Simulation summary

SiS2 in I213 by DFT-HSE06 -> calculated least direct gap 4.17 eV
Ni₄MoO₅ in I4/m by r2SCAN+U -> density 6.93 g/cm³, energy above competing phases 244 meV/atom, states at Fermi level 0.32 per eV per atom